Computed values

- F_O in the TiN(001)/m-ZrO₂(010)/TiN(001) stack with 5.5 excess O per nm², in monoclinic ZrO₂, 4.6 Å from the outermost electrode layer at interface 1, site with 3 Zr nearest neighbours, areal density 9.2×10¹³ cm⁻²: r2SCAN (remark: one site in one model; not checked against measurements) defect formation energy, E_F set by the metal electrode, μ from the total energies of the F₂ and O₂ molecules -0.58 eV
- Al_Ti defect in a TiN(111)/orthorhombic Hf₀.₅Zr₀.₅O₂/TiN(111) capacitor, in the outermost electrode layer at interface 1, site coordinated by 3 N, 1 O and 1 Zr, areal density 6.3×10¹³ cm⁻²: PBEsol (remark: one site in one model; includes another atom's leaving its site; not checked against measurements) formation energy at the electrode's Fermi level, against fcc Al and hcp Ti 1.18 eV
- an O vacancy in a stack of amorphous Al2O3 between TaN(001) electrodes, 5.2 Å from the electrode's outer plane at interface 1, in the amorphous Al2O3, at a site bonded to 3 Al, 8.0×10¹³ per cm²: r2SCAN (remark: one site in one model; includes a wider rearrangement of the stack; not checked against measurements) E_f(E_F,electrode) relative to molecular O₂ 5.45 eV, ΔE_seg of O from this site to the nearer interface (negative = favourable) 0.11 eV
- Al_Hf substitutional defect in the TiN(001)/m-HfO₂(010)/TiN(001) heterostructure, in monoclinic HfO₂, 3.3 Å from the outermost electrode layer at interface 1, site with 7 O nearest neighbours, areal density 9.4×10¹³ cm⁻²: r2SCAN (remark: one site in one model; not checked against measurements) formation energy at the electrode's Fermi level, against fcc Al and hcp Hf 1.29 eV
- F-for-O substitutional defect in an m-HfO₂(010) MIM capacitor (W(110) electrodes, excess O of 5.6 × 10¹⁴ atoms/cm²), in monoclinic HfO₂, 9.9 Å from the outermost electrode layer at interface 1, site with 3 Hf nearest neighbours, areal density 9.4×10¹³ cm⁻²: HSE06 (remark: one site in one model; not checked against measurements) defect formation energy, E_F set by the metal electrode, μ from the total energies of the F₂ and O₂ molecules 0.41 eV
- interstitial O atom in a symmetric Ru(0001)/amorphous Al₂O₃/Ru(0001) structure, in the electrode, 3.5 Å from interface 1, 10.5×10¹³ cm⁻²: HSE06 (remark: one site in one model; run without spin; not checked against measurements) E_f(E_F,electrode) relative to molecular O₂ 1.09 eV
- Ti vacancy in a stack of monoclinic HfO2(001) between Ti3AlC(001) electrodes, in the outermost electrode layer at interface 1, site coordinated by 4 Al, 1 C and 1 O, areal density 7.5×10¹³ cm⁻²: r2SCAN (remark: one site in one model; includes another atom's leaving its site; far spins add noise; not checked against measurements) formation energy at the electrode's Fermi level (against hcp Ti) 2.88 eV
- F in place of O in the W(001)/Hf₀.₅Zr₀.₅O₂ (orthorhombic)/W(001) heterostructure, interface #2, 2.2 Å from the electrode's outermost atomic layer, first shell of 1 W and 2 Zr, 7.5×10¹³/cm²: PBEsol (remark: one site in one model; includes a wider rearrangement of the stack; not checked against measurements) defect formation energy, E_F set by the metal electrode, μ from the total energies of the F₂ and O₂ molecules 0.27 eV